{"compound": "aqueous [Bi(SO4)2(H2O)6]⁻", "system": "distorted dodecahedral, singlet, ligand bound by 2 sulfuryl O; ligand, in any protonation state: sulfate", "method": "B3LYP-D4/C-PCM with no outer waters", "shortest bond length from Bi to the ligand's sulfuryl O [Å]": 2.438, "longest bond length from Bi to the ligand's sulfuryl O [Å]": 2.466, "length of the shortest Bi–OH₂ bond [Å]": 2.403, "largest Bi–Ow bond distance [Å]": 2.617}